Formula, Symmetry, System, Theory, "E_rel (reference: C2/m ordering, 71% unlike pairs) [meV per atom]"
monoclinic YScInN3, "C2/m, #12", "57% unlike-species pairs, C2/m ordering", r2SCAN, -13.71